Simulation summary

a mean-field microkinetic model on rev-vdW-DF2 (worse than guessing on published processes) gives thermal ALD of Ni2Si on Ni-terminated δ-Ni2Si(100) (axes b < a < c) from NiCl2, then SiH3CH3 (doses: 10 Pa for 2 s then 100 Pa for 10 s, with 5 s purges) (remark: this model missed its lab check; growth from the precursor alone may be false; some by-products' volatility is assumed; saturation is unsure, as dense layers rebuild the surface; by-products leave only because the model's crowding weakens their binding; unlimited, CVD-like growth from an endless supply of gas, off the film's composition, with solid NiCl2 favoured; the amount may depend on the film's assumed reach; growth may be false, as a reactant would probably just condense) a net growth per cycle of nickel at a deposition temperature of 200 °C of 32 atoms/nm² and a net growth per cycle of silicon at a deposition temperature of 200 °C of 64 atoms/nm².
a mean-field microkinetic model on r²SCAN+rVV10//rev-vdW-DF2 (worse than guessing on published processes) predicts that Ni(CH2CHCH2)2/Si2H6 thermal ALD of NiSi (Ni(CH2CHCH2)2 dosed first) on Ni/Si-terminated NiSi(111) (doses: 10 Pa for 2 s then 100 Pa for 10 s, with 5 s purges) (remark: this model missed its lab check; growth from the precursor alone may be false; the model has no sink for the precursor's carbon, so any that stays limits growth; no growth of NiSi, with solid C favoured; that may be false, as this functional puts deposition too far uphill) has a net growth per cycle of nickel at a deposition temperature of 100 °C of 0.00 atoms/nm² and a net growth per cycle of silicon at a deposition temperature of 100 °C of 0.00 atoms/nm².